First-principles data

When the vacancy-Mg pair (V_O–Mg_Si) in alpha-quartz silicon(IV) oxide (charge -1, spin 1/2, about C1 symmetry, nucleus: O with 2 Si at 1.61 to 1.62 Å, 1.62 Å from the atom with the most spin) is calculated with PBEsol on HSE06 geometries, the Fermi contact hyperfine coupling a_iso of ¹⁷O is -42.5 MHz, the anisotropic ¹⁷O hyperfine coupling constant b (A∥ = a + 2b) is -12.6 MHz, the ¹⁷O quadrupole coupling constant is -4.90 MHz and the spin-up minus spin-down electron count in the atom's Voronoi cell is 0.078 electrons.
We ran HSE06 on Ni on Hf's site in monoclinic HfO2 (P21/c) (charge -2, spin 1, about C1 symmetry, nucleus: O with 2 Hf at 1.99 to 2.01 Å and 1 Ni at 2.05 Å, 2.05 Å from the atom with the most spin) and found that its Fermi contact hyperfine coupling a_iso of ¹⁷O is -19.8 MHz, its anisotropic ¹⁷O hyperfine coupling constant b (A∥ = a + 2b) is -5.51 MHz, its spin-up minus spin-down electron count in the atom's Voronoi cell is 0.053 electrons, its atomic s spin population ρs (PAW sphere) is 0.005 electrons and its p contribution to the site's PAW-sphere spin magnetisation is 0.045 electrons.
When a P substitutional on O in α-aluminum(III) oxide (No. 167) (charge 0, spin 1/2, about C2 symmetry, nucleus: O with 4 Al at 1.81 to 2.12 Å, 2.79 Å from the atom with the most spin, mean of 2 alike) is calculated with HSE06, the Fermi contact hyperfine coupling a_iso of ¹⁷O is -6.23 MHz, the anisotropic ¹⁷O hyperfine coupling constant b (A∥ = a + 2b) is -1.91 MHz, the ¹⁷O quadrupole coupling constant is 2.25 MHz, the nuclear quadrupole coupling asymmetry η is 0.74, the spin-up minus spin-down electron count in the atom's Voronoi cell is 0.010 electrons and the atomic s spin population ρs (PAW sphere) is 0.001 electrons.